Calculated properties

At the PBE level, InAuO (#67) shows a near-Fermi-level density of states (DOS, window half-width ≈ 0.4 eV) of 0.127 states/eV per atom.
According to r2SCAN, TiSiO4 (P-421m) (on the lattice of GeSiO4) has a calculated band gap of 2.11 eV.